Computed values

| Formula | Space group | System | Method | Result |
|---|---|---|---|---|
| Zn₂Sn₂As₃P | C2, No. 5 | - | the study of doping limits (r2SCAN+rVV10, against HSE06's band edges) | n-type doping limit below the conduction band minimum -0.101 eV; p-type doping limit above the VBM -0.15 eV |
| TbSbTe | P4/nmm, No. 129 | neutral Te-site vacancy, tellurium-rich environment | r2SCAN+rVV10 | defect formation energy 2.32 eV |